First-principles data

At the DFT-LDA level, the (11-20) surface of HfSiC2 (space group P3m1) (8.3 Å film) shows an IP of 4.12 eV.
At the GGA-PBE level, SnHf2SiO8 (space group I-4m2) shows a ΔE_f of -2.75 eV atom⁻¹.
According to GGA-PBE, TiWO4 (space group Imm2) has a lattice parameter a of 3.988 Å, a cell length b of 6.227 Å, a cell length c of 8.848 Å, a theoretical density of 4.469 g/cm³, a mean nearest-neighbour distance of 1.896 Å and a minimum interatomic distance of 1.855 Å.
At the SevenNet-l3i5 (machine-learned potential) level, the neutral O self-interstitial in ZnCdO2 (space group Pmm2) (32-atom supercell, +1% in-plane biaxial strain, (100)-oriented in the ordered crystal's frame, pure-element reservoirs) shows an energy of formation of 1.24 eV.
At the PET-OMAD-S (machine-learned potential) level, the neutral Te vacancy in TiBeCTe (space group R3m) (28-atom host supercell, chemical potentials taken from the elemental phases) shows an energy of formation of 1.05 eV.
According to GGA-PBEsol, the (100) surface of FeSeS (space group Pmn21) (8.6 Å film) (remark: doubtful) has a mean nearest-neighbour distance of 2.171 Å, a separation of the film's two opposite outermost atomic planes of 7.138 Å and a minimum interatomic distance of 2.069 Å.
According to GGA-PBEsol, the (100) surface of In2Sc2YN5 (space group C2/m) (14.0 Å thick layer) has a work function Φ of 5.05 eV.
According to PET-MAD-S 1.6 (machine-learned potential), the neutral Te vacancy in Cd2TeSe (space group C222) (-3.6% biaxial strain in the (110) plane (cubic {100}), 32-atom supercell, referenced to the pure elements) has an energy of formation of 2.64 eV.
At the HSEsol level, a thin (10-10)-oriented layer of InSb (thickness ≈ 12 Å, As substituted for the outermost Sb) shows an IP of 5.22 eV.
According to GGA-PBEsol, InGa2AsSb2 (space group P3m1) has a lattice parameter a of 4.315 Å, a cell length c of 10.63 Å, a theoretical density of 5.548 g/cm³, a mean nearest-neighbour distance of 2.617 Å and a minimum interatomic distance of 2.585 Å.
According to revPBE, a thin (0001)-oriented layer of Ga13C2 (thickness ≈ 12 Å, Al substituted for the outermost Ga) has a theoretical band gap of 0.15 eV.
At the GGA-PBEsol level, the (010) surface of GeSiO4 (space group Cmmm) (12.3 Å thick layer) shows an IP of 7.82 eV.
According to GGA-PBE, the (11-20) surface of Si2CGe (space group R3m) (7.1 Å thick layer) has a density of states within about 0.2 eV of the Fermi energy of 0.194 states/eV per atom.
At the GGA-PBEsol level, Sn6Ge3PbSi2 (space group C2) (remark: doubtful: it includes the strain energy of another functional's geometry) shows a ΔE_mix vs. P-4m2 Sn2GeSi and P-4m2 Sn2GePb of 4.646 meV per atom.
According to GGA-PBEsol, a neutral Hf vacancy (site 2 of 2) in Hf3ZrO8 (space group Pmm2) (24-atom cell) (remark: doubtful) has a cell spin magnetic moment of 4 μB.
At the GGA-PBEsol level, a neutral Mg-on-Zn antisite in ZnCdMg2S4 (space group R3m) (32-atom host supercell, chemical potentials taken from the elemental phases) shows an energy of formation of -1.30 eV.